Simulation summary

* rhombohedral CrFeO2 (R-3m): r²SCAN+U largest local moment 2.97 Bohr magnetons, volume magnetization μ_0M 1.59 T, spin polarization ratio at the Fermi energy (absolute value) 22 %, magnetic energy difference ΔE = E_other − E_FM (lowest-energy other order) 11.2 meV per magnetic atom